First-principles data

When the CuInS2(110)/CuAlSe2(110) heterojunction, coincidence cell 2 is calculated with HSE06, the valence band lineup (CuInS2 measured from CuAlSe2) is -0.06 eV.